Computed values

According to r²SCAN+rVV10 with HSE06 band edges, monolayer ZrS3 on Zn(10-10) (remark: this method failed a lab check: a barrier's change between two contacts, against spectra) has an electron barrier height of 0.119 eV and a hole barrier height of 1.905 eV.

At the r²SCAN+rVV10 level, anticotunnite Cs2S (100) covered by tetragonal In2S3 (001) shows a W_sep of 0.50 J m⁻², a shortest interatomic distance across the interface of 2.43 angstrom and an interface dipole Δ of 2.02 eV.